With HSE06-D3(BJ), we obtain for the band of the O-H stretch of weakly hydrogen-bonded OH bonded to Hf and Si (one mode per cell) at the reacting site before the step (O)2HfCl2* + H2O → (O)2HfCl(OH)* + HCl (earlier: HfCl4 binds at O-H and loses Cl as HCl, then the grafted group loses Cl as HCl to another O-H) on amorphous SiO2 with 4.1 OH per nm² (1.5 nm² cell) (remark: such values missed their lab check in r2SCAN+rVV10; one small patch, and a learned potential made the glass) a band position (harmonic approximation) of 3718 cm⁻¹.